Computed values

crystal & space group & system & method & remark & result \\
\hline
ordered GeSe$_{0.5}$Te$_{0.5}$ & Cm & Cm configuration, 39% heteroatomic pairs & GLLB-SC & - & harmonic mean of the directional hole effective masses 0.255 m_e \\
In$_3$ScO$_6$ & R$\bar{3}$ & R$\bar{3}$ configuration, 12% heteroatomic pairs & PBE & doubtful: it includes the strain energy of another functional's geometry & total energy with respect to the R3-ordered phase -5.910 meV atom⁻¹ \\
Mo4SSeTe6 & P3m1 & +2.25% uniaxial strain along [11-20] & LDA & - & calculated band-gap energy 0.00 eV \\
ordered Cd$_{0.75}$Zn$_{0.25}$S & Cm & uniaxial strain ε = +2.4% along [100] & r²SCAN & - & effective mass of electrons 0.16 m_e \\
V9CrO15F5 & Amm2 & - & r²SCAN & - & net magnetization 0.53 μB per atom \\
PbSb$_2$Te$_4$ & - & 2D sheet & HSE06@PBE & - & calculated band-gap energy 1.16 eV \\
ordered MoS$_{1.5}$Se$_{0.5}$ & P3m1 & under biaxial strain of -3% in the (0001) plane & LAK & - & harmonic mean of the directional hole effective masses 0.945 m_e \\
IrAgCuIn & Pmmm & - & LAK & doubtful: it includes the strain energy of another functional's geometry & heat of formation 0.10 eV per atom \\
GaAl5As6 & Pmm2 & - & PET-OMAD-S (machine-learned potential) & - & mean atomic volume 22.9 A^3/atom \\
Cd3BeS2Se2 & Cmm2 & - & LDA (VWN) & - & calculated band-gap energy 1.14 eV \\
MgZnHf2O6 & R3 & - & SevenNet-l3i5 (machine-learned potential) & - & bulk modulus 142 GPa \\
WMo3Te8 & Pmm2 & -0.8% biaxial strain in the (010) plane & r2SCAN+rVV10 & doubtful & effective mass of electrons 0.46 m_e \\
Ba$_2$TiPbO$_6$ & P4/mmm & - & SCAN & - & mean atomic volume 14.2 A^3/atom \\
Pt$_{10}$Zn$_3$Sn$_3$ & Amm2 & under biaxial strain of -1.2% in the (100) plane & PBEsol & doubtful: the average over energy may be far from the value at the Fermi level itself, and can even change the other way & average DOS within approximately ±0.4 eV of the Fermi level 0.310 states/eV per atom \\
PtPdSi & P3m1 & strained +4.5% in shear between [1$\bar{1}$00] and [0001] & PBE & - & average DOS within approximately ±0.2 eV of the Fermi level 0.283 states/eV per atom; strain energy 8.043 meV atom⁻¹; shear stress 3.674 GPa \\
YInN2 & C2/m & - & PBE & - & mean atomic volume 14.0 A^3/atom \\
YInFe$_2$O$_6$ & R32 & - & PBEsol & - & net magnetization 0.55 μB per atom \\
NbCo & Pm$\bar{3}$m & - & PBE & - & net magnetization 0.88 μB per atom \\
GeSc$_4$Te$_7$ & P$\bar{3}$m1 & - & LDA & - & calculated min. direct gap 0.971 eV \\
SbTiO3 & P4mm & - & rev-vdW-DF2 & not the ground state & density 5.507 g cm⁻³; average distance from each atom to its closest neighbor 1.973 Å; lattice parameter a 3.820 Å; unit-cell parameter c 4.497 Å; mean Ti-site bond distance (CN = 5) 1.980 Å \\
ordered Sn$_{0.125}$Si$_{0.875}$C & Pm & - & PET-OMAD-S (machine-learned potential) & - & Θ$_D$ (elastic) 922.3 K \\
PbCoF$_5$ & P2$_1$/c & - & r²SCAN & - & largest atomic spin magnetic moment 3.200 Bohr magnetons \\
Ga$_2$Al$_3$P$_2$As$_3$ & R3m & - & PBE & - & harmonic mean of the directional hole effective masses 0.210 m_e \\
SnHfSSe$_3$ & - & 2D sheet & HSE06 & - & calculated band-gap energy 0.50 eV \\